Simulation summary

gaseous SrF2⁻, doublet, anion of: strontium difluoride / ωB97X-D3(BJ) / Sr-F distance (center to ligand) 2.199 Å / F-Sr-F angle 117 degrees